collision-limit rate theory on r2SCAN-D4//ωB97X-D3(BJ) predicts that the vapor-phase conversion of YCl₃ and SiH(CH₃)₃ into YHCl₂ and SiCl(CH₃)₃ by exchange of ligands (remark: not checked against measurements; no saddle was found, and the real rate may be far lower) has an upper bound on log10 k_HPL at 100 °C (k in cm³/molecule/s) of -25.8, an upper bound on log10 k_HPL at 200 °C (k in cm³/molecule/s) of -22.1, an upper bound on log10 k_HPL at 300 °C (k in cm³/molecule/s) of -19.7 and an upper bound on log10 k_HPL at 400 °C (k in cm³/molecule/s) of -18.0.